{"compound": "C15 Cr₂Nb", "space_group": "No. 227", "system": "Cd substituting for Nb (Cd_Nb), 1 out of 8", "method": "HSE06", "mean density of states in a window of roughly ±0.4 eV centred on EF [states/eV per atom]": 0.528}
{"compound": "hcp Ru", "space_group": "No. 194", "system": "Fe on a lattice site (Fe_Ru), 1 out of 36", "method": "LDA", "mean density of states in a window of roughly ±0.4 eV centred on EF [states/eV per atom]": 0.811, "spin polarisation near the Fermi level [%]": -0.11, "net spin magnetisation per cell [μB]": 0.710, "largest on-site spin moment [μB]": 0.831}
{"compound": "C₄OZr₈", "space_group": "No. 115", "system": "neutral interstitial Zr (Zrᵢ), 26-atom supercell", "method": "r²SCAN", "mean density of states in a window of roughly ±0.4 eV centred on EF [states/eV per atom]": 0.527}
{"compound": "SrMg₂Pt intermetallic", "space_group": "No. 160", "method": "r²SCAN", "mean density of states in a window of roughly ±0.4 eV centred on EF [states/eV per atom]": 0.523}
{"compound": "AsF₂OSbSr₂Ti₂", "space_group": "No. 107", "system": "S substituting for O (S_O), 1 out of 4", "method": "PBEsol", "mean density of states in a window of roughly ±0.4 eV centred on EF [states/eV per atom]": 0.394}
{"compound": "tin silicide Sn₃Si₂", "space_group": "No. 8", "system": "Al substituting for Si (Al_Si) (next to 1 Si and 3 Sn), 1 out of 12", "method": "r²SCAN", "mean density of states in a window of roughly ±0.4 eV centred on EF [states/eV per atom]": 0.138}
{"compound": "Cu₂HgSSnTe₃", "space_group": "No. 8", "method": "HISS", "mean density of states in a window of roughly ±0.4 eV centred on EF [states/eV per atom]": 0.005}
{"compound": "gold indium antimonide Au₃In₄Sb₂", "space_group": "No. 156", "system": "Zn substituting for Au (Zn_Au) (next to 7 In and 1 Sb), 1 out of 12", "method": "BEEF-vdW", "mean density of states in a window of roughly ±0.4 eV centred on EF [states/eV per atom]": 0.365}
{"compound": "Zr₂Fe₃Ni intermetallic", "space_group": "No. 194", "system": "neutral Ni monovacancy (V_Ni), 36-atom supercell", "method": "BEEF-vdW", "remark": "doubtful", "mean density of states in a window of roughly ±0.4 eV centred on EF [states/eV per atom]": 0.981, "net spin magnetisation per cell [μB]": 0.000, "largest on-site spin moment [μB]": 1.609}
{"compound": "SrIrNiZn intermetallic", "space_group": "No. 160", "method": "TM", "mean density of states in a window of roughly ±0.4 eV centred on EF [states/eV per atom]": 0.675}
{"compound": "B2 MoW", "system": "neutral Mo monovacancy (V_Mo), 32-atom supercell", "method": "PBEsol+SOC", "mean density of states in a window of roughly ±0.4 eV centred on EF [states/eV per atom]": 0.504}
{"compound": "TaPt₆Ga intermetallic", "space_group": "No. 123", "system": "neutral Ta monovacancy (V_Ta), 32-atom supercell", "method": "r²SCAN", "mean density of states in a window of roughly ±0.4 eV centred on EF [states/eV per atom]": 0.506}
{"compound": "tantalum iridium silicide TaIrSi", "space_group": "No. 62", "system": "Ag substituting for Ta (Ag_Ta), Ag doping level: 25%", "method": "r²SCAN", "mean density of states in a window of roughly ±0.4 eV centred on EF [states/eV per atom]": 0.490}
{"compound": "B2 CoFe", "space_group": "No. 221", "system": "Cd substituting for Co (Cd_Co), 1 out of 16", "method": "BEEF-vdW", "mean density of states in a window of roughly ±0.4 eV centred on EF [states/eV per atom]": 0.848, "spin polarisation near the Fermi level [%]": -64.97, "net spin magnetisation per cell [μB]": 70.24, "largest on-site spin moment [μB]": 2.791}
{"compound": "iron nickel germanide Fe₅Ni₆Ge", "space_group": "No. 71", "method": "HSE06", "mean density of states in a window of roughly ±0.4 eV centred on EF [states/eV per atom]": 0.278, "spin polarisation near the Fermi level [%]": -18.87}
{"compound": "C₅Si₄Ta", "space_group": "No. 156", "system": "Sb substituting for Ta (Sb_Ta), 1 out of 4", "method": "HSE06", "mean density of states in a window of roughly ±0.4 eV centred on EF [states/eV per atom]": 0.136}
{"compound": "CrPt₄Ni₃ intermetallic", "space_group": "No. 12", "method": "HSEsol", "mean density of states in a window of roughly ±0.4 eV centred on EF [states/eV per atom]": 0.372, "spin polarisation near the Fermi level [%]": -30.34, "largest on-site spin moment [μB]": 3.101}
{"compound": "La₂Pt₃NiAl₄ intermetallic", "space_group": "No. 115", "system": "neutral interstitial Pt (Ptᵢ), 30-atom supercell", "method": "LDA", "mean density of states in a window of roughly ±0.4 eV centred on EF [states/eV per atom]": 0.670}
{"compound": "Mg₂CoAl₃ intermetallic", "space_group": "No. 194", "system": "neutral Mg monovacancy (V_Mg), 36-atom supercell", "method": "r2SCAN-L", "mean density of states in a window of roughly ±0.4 eV centred on EF [states/eV per atom]": 0.539}
{"compound": "scandium hafnium nitride ScHfN₂", "space_group": "No. 194", "system": "O substituting for N (O_N), 1 out of 16", "method": "TM", "mean density of states in a window of roughly ±0.4 eV centred on EF [states/eV per atom]": 0.289}
{"compound": "AlB2-type B₂Mg", "space_group": "No. 191", "system": "F substituting for B (F_B), 1 out of 48", "method": "r²SCAN", "mean density of states in a window of roughly ±0.4 eV centred on EF [states/eV per atom]": 0.169}
{"compound": "strontium titanium palladium arsenide Sr₂TiPd₃As₄", "space_group": "No. 115", "system": "neutral antisite Pd on the Ti sublattice (Pd_Ti), 40-atom supercell", "method": "r²SCAN", "mean density of states in a window of roughly ±0.4 eV centred on EF [states/eV per atom]": 0.383}
{"compound": "lanthanum rhodium silicide La₂RhSi₃", "space_group": "No. 191", "system": "Al substituting for Si (Al_Si), 1 out of 12", "method": "PBEsol", "mean density of states in a window of roughly ±0.4 eV centred on EF [states/eV per atom]": 0.497}
{"compound": "TiAu₂Sn intermetallic", "space_group": "No. 123", "method": "AM05", "mean density of states in a window of roughly ±0.4 eV centred on EF [states/eV per atom]": 0.694}